[r2SCAN+rVV10] LiNbO3-type ZnGeO3: incompressibility = 232 GPa
[r2SCAN] YZr3N4 (R-3m): incompressibility = 238 GPa
[PBEsol] YScO2 (R-3m): incompressibility = 123 GPa
[r2SCAN] AgPtTe4 (P2/m): incompressibility = 39 GPa